Q: What does r2SCAN give for Y₂FeC in #71 (spins ferromagnetic)?
A: The net magnetization is 0.43 μB/atom.

Q: What does BEEF-vdW give for MnFe₃Co₃Pt in #25 (+2.4% biaxial strain in the (010) plane)?
A: The net magnetization is 2.11 μB/atom.

Task: estimate the PBEsol+SOC result for MnRuFeAl in F-43m (remark: not the ground state).
Answer: net magnetization 0.51 μB/atom

Task: estimate the optB86b-vdW+SOC result for CoCuAl₂ in #123 (on the lattice of RuCuAl2).
Answer: net magnetization 0.15 μB/atom

Q: What does PBEsol give for Ti2FeN in P63/mmc?
A: The net magnetization is 0.14 μB/atom.

Q: What does OFR2 give for uranium diantimonide in #129 (remark: not the ground state)?
A: The net magnetization is 0.65 μB/atom.

Task: estimate the PBEsol result for Cu3Au-type PuPd₃ (remark: not the ground state).
Answer: net magnetization 0.00 μB/atom

Task: estimate the r2SCAN result for Ca2FeCuO4 in Cmmm.
Answer: net magnetization 0.40 μB/atom

Q: What does MGGAC give for FeIr₄Ni₂Pd in #6?
A: The net magnetization is 0.88 μB/atom.

Q: What does PBEsol+SOC give for UPt2Sn in P63/mmc (+2.4% biaxial strain in the (0001) plane) (remark: doubtful)?
A: The net magnetization is 0.05 μB/atom.

Q: What does PBEsol+SOC give for MoCuO₄ in #65?
A: The net magnetization is 0.05 μB/atom.

Task: estimate the HSE06 result for K₃MnCl₅ in #140.
Answer: net magnetization 0.56 μB/atom

Task: estimate the rev-vdW-DF2 result for CrFBr₂ in #71 (on the lattice of CrFCl2).
Answer: net magnetization 0.75 μB/atom

Task: estimate the TPSS result for Fe6IrPdAl8 in I4/mmm.
Answer: net magnetization 0.20 μB/atom

Task: estimate the LDA (VWN) result for Fe₆GaCd in #123 (on the lattice of Fe6GaIn).
Answer: net magnetization 1.80 μB/atom

Q: What does optB88-vdW+SOC give for Au₂CoSn in #225 (remark: not the ground state; doubtful)?
A: The net magnetization is 0.35 μB/atom.